Calculated properties

Calculations on Cr<sub>3</sub>Ga (Pm-3n, No. 223) with DFT-r2SCAN yield a shear modulus of 71 GPa and a Young's modulus of 169 GPa. With DFT-r2SCAN, we obtain for Co<sub>3</sub>Ni<sub>4</sub>Cu (R-3m, No. 166) a shear modulus of 99 GPa and a Young's modulus of 257 GPa. With r2SCAN+U, we obtain for ZrV<sub>2</sub>O<sub>5</sub> (C2/c, No. 15) a shear modulus of 88 GPa and a Young's modulus of 231 GPa. Calculations on MnPtAl<sub>2</sub> (P4/mmm, No. 123) with DFT-r2SCAN yield a shear modulus of 74 GPa and a Young's modulus of 186 GPa. With DFT-r2SCAN, we obtain for Pd<sub>5</sub>Ge (C2/m, No. 12) a shear modulus of 47 GPa and a Young's modulus of 129 GPa. Calculations on FeCoPd<sub>14</sub>Be<sub>16</sub> (Fm-3m, No. 225) with DFT-r2SCAN yield a shear modulus of 96.5 GPa and a Young's modulus of 248 GPa. With DFT-r2SCAN, we obtain for Ti<sub>4</sub>B<sub>2</sub>N (Pmn2<sub>1</sub>, No. 31) a shear modulus of 166 GPa and a Young's modulus of 394 GPa. Calculations on Co<sub>3</sub>Cu<sub>5</sub> (R-3m, No. 166) with DFT-r2SCAN yield a shear modulus of 71 GPa and a Young's modulus of 188 GPa.